1. bare Ru(0001), RuO4 adsorbed on a full inhibitor layer of 1,3-dimethylimidazol-2-ylidene (bound by IMe → C5H7N2* + ½ H2; 3.8 per nm²), 1.57 nm² cell: rev-vdW-DF2//r2SCAN+rVV10 (remark: not checked against measurements; the adsorbed precursor is ionized, so this holds only at about one per cell) adsorption energy for molecular (undissociated) adsorption, negative if favourable -1.89 eV